Task: estimate the DFT (PBEsol) result for Pd3Sn2S2 (space group R-3m).
Answer: minimum optical phonon frequency ω_min at the Γ point (imaginary modes negative) 35.59 cm-1, phonon contribution to the basal-plane electrical resistivity at 300 K 98.47 μΩ-cm, e-ph resistivity at 300 K (I ∥ c) 104.4 μΩ-cm, electron-phonon coupling constant λ 0.786 and mean free path of electrons at 300 K 4.952 nm

Q: What does DFT (PBEsol) give for Ti2InC (space group P63/mmc) (-2.25% uniaxial strain along [0001], other dimensions held)?
A: The minimum optical phonon frequency ω_min at the Γ point (imaginary modes negative) is 72.90 cm-1.